Q: What does DFT (r2SCAN) give for Sc$_4$Ru$_2$ZnGa [No. 166]?
A: The energy of formation is -0.58 eV per atom.

Task: estimate the DFT (r2SCAN) result for LaCo4Al [Cmmm].
Answer: energy of formation -0.13 eV per atom